First-principles data

Formula & Space group & Method & Result \\
\hline
Ba3CuRu2O9 & P21/m & DFT (r2SCAN) & Ru–O nearest-neighbor distance 1.88 Å; Cu–O nearest-neighbor distance 1.95 Å; Ba–O nearest-neighbor distance 2.76 Å \\
Mg$_{4}$ZnO$_{5}$ & C2/m & DFT (r2SCAN) & Mg–O nearest-neighbor distance 2.09 Å; Zn–O nearest-neighbor distance 2.13 Å \\